First-principles data

beta-N$_{4}$Si$_{3}$ (space group P6$_{3}$/m), interstitial Si; HSE06; ε(+3/+2) − E$_{v}$: 0.26 eV; E$_{c}$ − ε(+3/+2): 5.51 eV; ε(+2/+1) − E$_{v}$: 2.08 eV; E$_{c}$ − ε(+2/+1): 3.69 eV; ε(+1/0) − E$_{v}$: 3.80 eV; E$_{c}$ − ε(+1/0): 1.97 eV
Cd2Zn2Te3Se (space group C2), (11-1) surface, ending in CdTe over ZnTe, from the bulk band edges; HSE06; electron affinity (EA): 4.0 eV
MoRu$_{3}$ (space group P$\bar{6}$m2), dilute-limit Sn incorporation; r2SCAN (remark: it replaces Ru; with a chemical potential of -0.04 eV for the replaced atom); impurity solution energy relative to its pure element: 0.17 eV
YPS (space group Pnma), (001) surface, ending in S over S and Y, from the bulk band edges; r2SCAN; electron affinity (EA): 5.1 eV
anatase (O$_{2}$Ti), Pt interstitial; HSE06; zero-phonon transition energy for electron capture by the q = +5 defect: 3.42 eV; reorganization energy for electron capture by the q = +5 defect: 0.83 eV; average phonon energy ⟨ħω⟩ for electron trapping at a defect of charge +5: 79 meV; lower bound on the electron–phonon coupling strength (Huang–Rhys S) for electron capture at defect charge +5: 10.5; classical NMP barrier (e⁻ capture, initial charge state +5): 2.02 eV; peak emission energy E$_{em}$ for electron capture at charge +5 (if radiative): 2.59 eV
wurtzite CuH (11$\bar{2}$0) surface, outermost layer CuH, subsurface CuH, from the bulk band edges; r2SCAN; electron affinity (EA): 3.8 eV
m-O$_{2}$Zr, vacancy-Al pair (Va$_{\mathrm{O}}$–Al$_{\mathrm{Zr}}$); r2SCAN; relative energy of the most stable configuration found at 4.91 Å separation (q = +1, closest pair set to zero): 0.73 eV; relative energy of the most stable configuration found at 5.02 Å separation (q = +1, closest pair set to zero): 0.83 eV
rutile GeO$_{2}$ (space group P4$_{2}$/mnm), N-Ga pair (N$_{\mathrm{O}}$–Ga$_{\mathrm{Ge}}$); HSE06; E$_{b}$ (E$_{F}$ = E$_{v}$ + E$_{g}$/2, > 0 is attractive): -0.17 eV; E$_{b}$ (n-type limit, E$_{F}$ = E$_{c}$, > 0 is attractive): -0.84 eV; E$_{b}$ (neutral defects, > 0 is attractive): 0.19 eV
Se$_{4}$Tl$_{3}$V (space group I$\bar{4}$3m), Ce on the Tl site, at the chemical potential limit most favorable to the defect; r²SCAN+rVV10 with HSE06 band edges; E$_{f}$(q = +3, E$_{F}$ = E$_{VBM}$): -1.09 eV; E$_{f}$(q = +2, E$_{F}$ = E$_{VBM}$): -0.94 eV; E$_{f}$(q = +1, E$_{F}$ = E$_{VBM}$): 0.19 eV; E$_{f}$(q = 0, E$_{F}$ = E$_{VBM}$): 1.73 eV; E$_{f}$(q = -1, E$_{F}$ = E$_{VBM}$): 3.35 eV; E$_{f}$(q = -2, E$_{F}$ = E$_{VBM}$): 5.90 eV
SrCa3Hf4O12 (space group Pm), Li on Ca's site, site 1b at 0.98 0.5 0.91; r²SCAN with HSE06 band edges; emission linewidth at room temperature for electron capture by the 0 charge state: 0.68 eV
As$_{2}$DyK$_{3}$S$_{8}$ (11$\bar{1}$) surface (space group C2/c), outermost layer half a plane of K, subsurface K and S; r²SCAN+rVV10 (remark: 4f levels left out); direction-averaged surface stress (tensile positive): 0.1 N/m
AlIn$_{2}$P$_{3}$ (116) surface (space group I$\bar{4}$m2), outermost layer AlIn2P3, subsurface AlIn2P3, from the bulk band edges; r2SCAN; ionization energy: 5.5 eV
Cu$_{2}$PdPt$_{3}$ (10$\bar{1}$0) surface (space group P$\bar{3}$m1), outermost layer PtCu, subsurface PdPt; r2SCAN; surface energy: 2.0 J/m2
3C-CSi (space group F$\bar{4}$3m), La on the Si site; HSE06; PL band width W(300 K) for hole capture by the -1 state: 0.44 eV
SrNi(CN)$_{4}$·5H$_{2}$O (11$\bar{2}$) surface (space group C2/m), outermost layer SrN$_{2}$H$_{2}$, subsurface C$_{2}$N$_{2}$H$_{3}$O$_{2}$, from the bulk band edges; HSE06; electron affinity (EA): 3.7 eV
GeLaPd$_{2}$ (100) surface (space group Pnma), outermost layer La, subsurface Ge; r2SCAN; surface energy: 1.1 J/m2